Simulation summary

At the DFT-PBEsol level, CoMnYGe2 in I-4m2, no. 119 shows a net magnetic moment of 0.5 μB per atom.
At the DFT-r2SCAN level, Ti2Si2O7 in C2/m (+1.5% uniaxial strain along [010]) (remark: doubtful: it relaxed to a cell whose proportions differ from the given one's by over 8%) shows a net magnetic moment of 0.2 μB per atom.
At the TM level, D019 GaFe3 (spins parallel) shows a net magnetic moment of 1.7 μB per atom.
At the DFT-PBEsol level, MnIr3Pd in Imm2 (remark: not the ground state) shows a net magnetic moment of 0.3 μB per atom.
According to LDA (VWN), CoFeTaTi in F-43m, no. 216 (-1% biaxial strain in the (001) plane) has a net magnetic moment of 0.3 μB per atom.
According to r2SCAN+D3(BJ)+SOC, β-oxygen (O) (-2% biaxial strain in the (0001) plane) has a net magnetic moment of 1.0 μB per atom.
According to DFT (LDA), Na2CoF6 in Fm-3m has a net magnetic moment of 0.1 μB per atom.
According to DFT-PBEsol, FeRbCs2F6 in I4/m, no. 87 (spins ferromagnetic) has a net magnetic moment of 0.5 μB per atom.